KCrS2 (space group R-3m) | r²SCAN (remark: the magnetic order is undecided) | net magnetization 0.75 Bohr magnetons per atom
RbAgAc2Se4 (space group R-3m) | r²SCAN+rVV10 | formation enthalpy -1.76 eV per atom
BaIn2O2S2 (space group P-3m1) | r²SCAN | crystal density 4.27 g/cm^3 | E_coh 4.24 eV per atom
Cs2MgTiS4 (space group Fddd) | GGA-PBE | calculated energy gap 2.23 eV
Na2MnF4 (space group P4122) | r²SCAN | crystal density 2.98 g/cm^3 | E_hull (compound itself excluded from the hull) 23 meV atom⁻¹ | E_coh 4.19 eV per atom
La5PbBi2 (space group Ama2) | r²SCAN | maximum magnetic moment on an individual atom 0.43 μ_B | magnetization 0.10 T | magnitude of the spin polarisation of the Fermi-level density of states 2 % | energy by which FM order is favored over the best competing order 6 meV per magnetic atom
CaMn2Al2 (space group I4/mmm) | r²SCAN | net magnetization 0.00 Bohr magnetons per atom
NaVF6 (space group R-3) | r²SCAN+rVV10 | formation enthalpy -3.02 eV per atom
Li2MnBr6 (space group R-3) | r²SCAN+rVV10 | maximum magnetic moment on an individual atom 3.18 μ_B | magnetization 0.16 T | energy by which FM order is favored over the best competing order 3 meV per magnetic atom
NaCaPO4 (space group P3m1) | r²SCAN+rVV10 | formation enthalpy -2.81 eV per atom [experiment: NaCaPO4 (phase not stated): formation enthalpy = -2004.1 kJ/mol (298 K)]
Sr4NiCoFe2O12 (space group R3m) | r²SCAN | maximum magnetic moment on an individual atom 2.79 μ_B | magnetization 0.00 T | magnitude of the spin polarisation of the Fermi-level density of states 0.0 % | energy by which FM order is favored over the best competing order -24 meV per magnetic atom
Be2Si (space group Fm-3m) | GGA-PBE | crystal density 2.08 g/cm^3 | E_coh 3.77 eV per atom | DOS(EF) 0.14 per eV per atom